At the r²SCAN+rVV10 with HSE06 band edges level, an Ag<sub>i</sub> center in orthorhombic Sb<sub>2</sub>Se<sub>3</sub> (at the chemical-potential limit giving the lowest formation energy, Δμ(Ag) = 0 eV (elemental reference)) (remark: a lower state may be missing; not checked against measurements) shows a defect formation energy of the +3 charge state for E<sub>F</sub> at the valence band edge of -0.63 eV, a defect formation energy of the +2 charge state for E<sub>F</sub> at the valence band edge of -0.05 eV, a defect formation energy of the +1 charge state for E<sub>F</sub> at the valence band edge of -0.17 eV, a defect formation energy of the 0 charge state for E<sub>F</sub> at the valence band edge of 1.11 eV, a defect formation energy of the -1 charge state for E<sub>F</sub> at the valence band edge of 1.98 eV and a formation energy (E<sub>F</sub> = E<sub>g</sub>/2) of 0.53 eV.

At the r²SCAN+rVV10 with HSE06 band edges level, a Be<sub>Mo</sub> center in 3R-MoS<sub>2</sub> (under the most favourable growth conditions for the dopant, Δμ_Be = -2.47 eV and Δμ_Mo = -2.97 eV relative to the elemental phases) (remark: not checked against measurements) shows a defect formation energy of the +2 charge state for E<sub>F</sub> at the valence band edge of 4.82 eV, a defect formation energy of the +1 charge state for E<sub>F</sub> at the valence band edge of 4.33 eV and a defect formation energy of the 0 charge state for E<sub>F</sub> at the valence band edge of 4.32 eV.

At the r²SCAN+rVV10 with HSE06 band edges level, interstitial Fe in MgZnSe2 (P-4m2) (an ordered alloy, in the growth that favours it most, with chemical potentials relative to the elements of 0 eV for Fe) (remark: a lower state may be missing; not checked against measurements) shows a defect formation energy of the +2 charge state for E<sub>F</sub> at the valence band edge of -0.62 eV, a defect formation energy of the +1 charge state for E<sub>F</sub> at the valence band edge of 0.54 eV, a defect formation energy of the 0 charge state for E<sub>F</sub> at the valence band edge of 3.16 eV, a defect formation energy of the -1 charge state for E<sub>F</sub> at the valence band edge of 6.67 eV and a formation energy (E<sub>F</sub> = E<sub>g</sub>/2) of 2.01 eV.

At the r²SCAN with HSE06 band edges level, interstitial As in HfSiO4 (I41/amd) (in the growth that favours it most, with chemical potentials relative to the elements of 0 eV for As) (remark: a lower state may be missing; not checked against measurements) shows a defect formation energy of the -4 charge state for E<sub>F</sub> at the valence band edge of 30.25 eV and a formation energy (E<sub>F</sub> = E<sub>g</sub>/2) of 8.42 eV.

At the r²SCAN+rVV10 with HSE06 band edges level, a B<sub>Se</sub> center in As<sub>2</sub>Se<sub>3</sub> (#12) (at the 4i position with 3 As nearest neighbours, average bond length 2.64 Å, under the growth conditions giving the lowest formation energy, Δμ(B) = -0.27 eV, Δμ(Se) = -0.2 eV vs. the elemental references) (remark: a lower state may be missing; not checked against measurements) shows a defect formation energy of the +3 charge state for E<sub>F</sub> at the valence band edge of 0.70 eV, a defect formation energy of the +2 charge state for E<sub>F</sub> at the valence band edge of 1.47 eV, a defect formation energy of the +1 charge state for E<sub>F</sub> at the valence band edge of 1.24 eV, a defect formation energy of the -3 charge state for E<sub>F</sub> at the valence band edge of 4.12 eV and a formation energy (E<sub>F</sub> = E<sub>g</sub>/2) of 1.77 eV.

According to r²SCAN with HSE06 band edges, a Zn<sub>i</sub> center in GaAl<sub>7</sub>N<sub>8</sub> (gallium aluminum nitride) (#8) (chemically ordered alloy, growth conditions giving the lowest formation energy, Δμ(Zn) = 0 eV with respect to elemental Zn) (remark: a lower state may be missing; the defect may not keep this charge in a larger cell; not checked against measurements) has a defect formation energy of the -3 charge state for E<sub>F</sub> at the valence band edge of 24.41 eV.

According to r²SCAN with HSE06 band edges, a Li<sub>In</sub> center in InAl<sub>7</sub>N<sub>8</sub> (indium aluminum nitride) (#8) (ordered alloy, Δμ_Li = -0.84 eV and Δμ_In = 0 eV relative to the elemental phases) (remark: an unsure finite-size correction; not checked against measurements) has a defect formation energy of the -2 charge state for E<sub>F</sub> at the valence band edge of 6.52 eV and a formation energy (E<sub>F</sub> = E<sub>g</sub>/2) of 1.99 eV.

According to r²SCAN with HSE06 band edges, a Ge<sub>As</sub> center in InAl<sub>3</sub>As<sub>4</sub> (indium aluminum arsenide) (#215) (ordered alloy, under the most favorable growth conditions for the defect, Δμ_Ge = 0 eV and Δμ_As = -0.78 eV relative to the elemental phases) (remark: not converged with the cell's size; not checked against measurements) has a defect formation energy of the +1 charge state for E<sub>F</sub> at the valence band edge of 1.29 eV.

At the r²SCAN with HSE06 band edges level, a Sb<sub>Al</sub> center in normal spinel Al<sub>2</sub>MgO<sub>4</sub> (under the most favourable growth conditions for the dopant, Δμ_Sb = -0.42 eV and Δμ_Al = -5.13 eV relative to the elemental phases) (remark: not checked against measurements) shows a defect formation energy of the +1 charge state for E<sub>F</sub> at the valence band edge of -0.56 eV, a defect formation energy of the 0 charge state for E<sub>F</sub> at the valence band edge of 3.40 eV, a defect formation energy of the -1 charge state for E<sub>F</sub> at the valence band edge of 9.76 eV and a defect formation energy of the -2 charge state for E<sub>F</sub> at the valence band edge of 15.86 eV.

At the r²SCAN with HSE06 band edges level, a Ti<sub>i</sub> center in Zn<sub>4</sub>SeS<sub>3</sub> (#215) (chemically ordered alloy, growth conditions giving the lowest formation energy, Δμ(Ti) = -1.35 eV with respect to elemental Ti) (remark: a lower state may be missing; an unsure finite-size correction; not checked against measurements) shows a defect formation energy of the +4 charge state for E<sub>F</sub> at the valence band edge of -1.14 eV and a defect formation energy of the +3 charge state for E<sub>F</sub> at the valence band edge of -0.84 eV.

At the r²SCAN with HSE06 band edges level, interstitial Co in hexagonal La2O3 (P-3m1) (in the growth that favours it most, with chemical potentials relative to the elements of 0 eV for Co) (remark: a lower state may be missing; an unsure finite-size correction; not checked against measurements) shows a defect formation energy of the +5 charge state for E<sub>F</sub> at the valence band edge of -4.63 eV and a defect formation energy of the +4 charge state for E<sub>F</sub> at the valence band edge of -4.28 eV.

According to r²SCAN with HSE06 band edges, a Ru<sub>Zr</sub> center in Pb<sub>2</sub>ZrTiO<sub>6</sub> (lead zirconium titanium oxide) (#160) (under the most favourable growth conditions for the dopant, Δμ_Ru = 0 eV and Δμ_Zr = -7.58 eV relative to the elemental phases) (remark: not checked against measurements) has a defect formation energy of the +4 charge state for E<sub>F</sub> at the valence band edge of -3.02 eV, a defect formation energy of the +3 charge state for E<sub>F</sub> at the valence band edge of -2.56 eV, a defect formation energy of the +2 charge state for E<sub>F</sub> at the valence band edge of -2.05 eV, a defect formation energy of the +1 charge state for E<sub>F</sub> at the valence band edge of -1.46 eV, a defect formation energy of the 0 charge state for E<sub>F</sub> at the valence band edge of 0.36 eV and a defect formation energy of the -1 charge state for E<sub>F</sub> at the valence band edge of 2.52 eV.

According to HSE06 hybrid DFT, an Ag<sub>Hf</sub> center in CdI2-type HfS<sub>2</sub> (using elemental reference phases for the atomic chemical potentials) (remark: a hybrid suits this metal reservoir poorly; not checked against measurements) has a defect formation energy of the 0 charge state for E<sub>F</sub> at the valence band edge of 7.72 eV and a defect formation energy of the -1 charge state for E<sub>F</sub> at the valence band edge of 8.06 eV.

At the r²SCAN+rVV10 with HSE06 band edges level, a W<sub>i</sub> center in GaAlSb<sub>2</sub> (gallium aluminum antimonide) (#115) (chemically ordered alloy, growth conditions giving the lowest formation energy, Δμ(W) = 0 eV with respect to elemental W) (remark: a lower state may be missing; not checked against measurements) shows a defect formation energy of the +2 charge state for E<sub>F</sub> at the valence band edge of 3.65 eV, a defect formation energy of the +1 charge state for E<sub>F</sub> at the valence band edge of 3.79 eV, a defect formation energy of the 0 charge state for E<sub>F</sub> at the valence band edge of 4.30 eV, a defect formation energy of the -2 charge state for E<sub>F</sub> at the valence band edge of 7.41 eV and a formation energy (E<sub>F</sub> = E<sub>g</sub>/2) of 4.30 eV.

At the r²SCAN with HSE06 band edges level, a Ni<sub>Al</sub> center in Ga<sub>3</sub>AlP<sub>4</sub> (gallium aluminum phosphide) (#215) (ordered alloy, under the most favorable growth conditions for the defect, Δμ_Ni = -0.66 eV and Δμ_Al = -1.19 eV relative to the elemental phases) (remark: not checked against measurements) shows a defect formation energy of the +2 charge state for E<sub>F</sub> at the valence band edge of 2.12 eV, a defect formation energy of the 0 charge state for E<sub>F</sub> at the valence band edge of 1.67 eV, a defect formation energy of the -1 charge state for E<sub>F</sub> at the valence band edge of 2.57 eV, a defect formation energy of the -2 charge state for E<sub>F</sub> at the valence band edge of 4.19 eV and a formation energy (E<sub>F</sub> = E<sub>g</sub>/2) of 1.42 eV.

According to r²SCAN with HSE06 band edges, Be on Zn's site in Zn2SnO4 (P4122) (on the 4a site with 6 O neighbours at a mean 2.13 Å, in the growth that favours it most, with chemical potentials relative to the elements of -3.15 eV for Be and -0.48 eV for Zn) (remark: not checked against measurements) has a defect formation energy of the +2 charge state for E<sub>F</sub> at the valence band edge of 0.52 eV, a defect formation energy of the 0 charge state for E<sub>F</sub> at the valence band edge of 1.07 eV and a formation energy (E<sub>F</sub> = E<sub>g</sub>/2) of 1.07 eV.